First-principles data

rhombohedral ordered Ba₀.₈Sr₀.₂Te (R-3m) by r2SCAN+rVV10 shifted to the HSE06 gap => refractive index for 589 nm light polarised normal to the c axis 2.52, refractive index at 589 nm for light polarized along c 2.53
MnAu4Ga (P-1) by r²SCAN => calculated Eg^SOC 0.00 eV
trigonal CuNb₂Te₄ (P3m1) by r2SCAN+rVV10 => hyperbolic bandwidth 0.00 eV, average interband ε₂ between 800 and 2500 nm 3.3
monoclinic YGaGe (Cc) by r²SCAN => ⟨q_Bader⟩(Y) 1.61 e, ⟨q_Bader⟩(Ga) -0.48 e, ⟨q_Bader⟩(Ge) -1.13 e